Calculated properties

PBE0 predicts that rhombohedral Cs2RbTaO4 (R-3, No. 148) (remark: without LO-TO splitting) has a maximum zone-center phonon frequency (no LO-TO splitting) of 850 cm⁻¹.